DFT results

H2O2-mediated Al-N cleavage of cluster AlCl2(H2O)-NHAl(OH)2(H2O) (modelling AlN) in aqueous solution, O-O bond kept, 3 further explicit waters, etchant at 1 mol/L, a path on which the metal first binds the new group by B3LYP-D4/C-PCM (remark: this method missed its lab check; the metal has fewer neighbors than in many solids, so may react far more easily than its film; the metal may hold too few waters; ωB97M-V's barriers on metals are below measured ones; forms with a further bridge, which can be much lower, were left out) → G(top) − G(bottom) at 25 °C for the two points that set the ωB97M-V barrier 71.4 kJ mol⁻¹
α-cristobalite SiO$_{2}$(101) surface with 4.9 single silanol groups per nm², band of the Si-O stretch of OH bonded to Si (the higher in wavenumber of 2 such; one mode per cell) at the reacting site after the step O-Ru(EtCp)* + N2H4 → O-Ru(NHNH2)* + EtCpH (earlier: Ru(EtCp)(dmpd) binds at O-H and loses dmpd as Hdmpd; dmpd = 2,4-dimethylpentadienyl), lateral cell size 1.6 nm² by r2SCAN+rVV10 (remark: the product may have lower forms) → bond length averaged over the stretching bonds 1.605 Å, longitudinal Cartesian force constant between the bonded atoms 28.7 eV/Å²
(111) face of bare nickel, ordered monolayer of the thiol C12H26S (R-SH → RS* + ½ H2, R = dodecyl), coverage 5.5 molecules nm⁻², 2 per surface cell by rev-vdW-DF2 (remark: this kind of calculation missed its lab check; such changes were mostly too negative; not fully relaxed) → coating-induced work function change -1.76 eV
substitutional Hf at the Ni site 0.1 Å below the Ni/Si-terminated NiSi(010) surface, c > a > b cell setting, Hf does not stay on the site when relaxed by rev-vdW-DF2 (remark: metastable, as a structure with a displaced host atom lies lower) → height of Hf relative to the top atomic plane of the clean surface 0.51 Å, Hf off-centering distance 0.90 Å, shortest d(Hf–Si) 2.62 Å, shortest d(Hf–Ni) 2.66 Å, partial charge on Hf from Bader analysis 1.31 e, maximum displacement of the host atoms 0.34 Å
NH$_{2}$(ads) on Mo(110) with an initial acetylacetonate coverage of 1.7 per nm², 1.75 nm² cell, acac: acetylacetonate by r2SCAN+rVV10//rev-vdW-DF2 (remark: the same calculation in rev-vdW-DF2 missed its lab check on clean surfaces; the search may have missed a lower arrangement of the layer; the clean surface's cell may differ in width) → coverage-induced change in adsorption energy from the clean surface (positive if weaker) 0.02 eV
Si–O bond cleavage in Si(OH)$_{2}$F-OSi(OH)$_{3}$ (SiO$_{2}$ cluster model) by HF with H$_{3}$PO$_{4}$ in aqueous solution, associative reaction path, 1 M etchant as a preformed complex, 3 added explicit waters by ωB97M-V/SMD//B3LYP-D4 (remark: this method missed its lab check) → relative Gibbs energy of the adduct INT2 (25 °C, separated reactants as zero) 38.7 kJ mol⁻¹
alpha-quartz GeO2 (P3121), P on Ge's site by DD-RSH-CAM (remark: a lower state may be missing; the host's gap may be too wide; this method missed its lab check) → (+/-) transition level below the conduction band 0.65 eV
amorphous La2Si2O7, reaction La-O + H2S → La-SH + H-O of one molecule with one La-O bond, at one 2.64 Å bond picked for a low transition state and for a low product, with the attacked La bonded to 9 O, and the leaving O to 3 La at angles of 95° and 138° to the bond, with the molecule beside it, before it reacts by r2SCAN+rVV10 (remark: a learned potential made the glass; other bonds change too) → d(La–O) between the attacked and leaving atoms 2.62 Å, interatomic distance from the attacked La center to the S of the reacting molecule 3.58 Å, interatomic distance between the reacting molecule's S and the migrating H 1.37 Å, distance d(O–H) between the leaving and transferred atoms 4.03 Å
rutile tin(IV) oxide, Zn$_{Sn}$ defect, charge +1, spin 3/2, about Cs symmetry, nucleus: O with 2 Sn at 2.15 to 2.16 Å and 1 Zn at 2.36 Å, with the most spin, mean of 2 alike by r2SCAN on HSE06 geometries (remark: a lower, rearranged state exists) → C$_{Q}$(¹⁷O) -12.6 MHz, local spin population from Voronoi analysis 0.852 electrons
hydroxylated hexagonal La2O3(0001), with 10.0 OH per nm², band of the O-H stretch of OH bonded to two La (one mode per cell) at the reacting site after the step O-H* + MoO2Cl2 → O-MoO2Cl* + HCl, 1.2 nm² cell by r2SCAN+rVV10 (remark: such values missed their lab check in r2SCAN+rVV10; one of several forms of this termination; the product may have lower forms) → harmonic frequency ω 3809 1/cm, anharmonic frequency (Morse estimate) 3620 1/cm, harmonic wavenumber ν̃ of the deuterated analogue (D instead of H) 2773 1/cm
fluorine interstitial (F_i) in a-InGaZnO$_{4}$ quenched at a rate of 270 K/ps, site where it relaxes to a fluoride ion in the -1 charge state, F coordinated to Ga (1.97 Å) and In (2.18 Å), Fermi level at the CBM, relative to ½F$_{2}$ by r²SCAN (remark: a learned potential made the glass; not checked against measurements; one site in one model) → formation energy in charge state -1 -3.33 eV
ZnF$_{2}$(110) with an extra ZnF$_{2}$ formula unit, reaction Zn* + PMe3(g) → Zn(PMe3)* at the added Zn atom (originally bonded to 5 F), lateral cell area of 1.65 nm² by rev-vdW-DF2//r2SCAN+rVV10 (remark: not checked against measurements; a state may be metastable) → reaction energy of the ligand's uptake -1.90 eV